Calculations on (CH3)2NH adsorbed on the clean Mo(110) surface (coverage 0.89 per nm², intact) with r2SCAN+rVV10 yield a shortest adsorbate–surface N–Mo distance of 2.32 Å and a largest Δr(C–N) upon adsorption of 0.023 Å.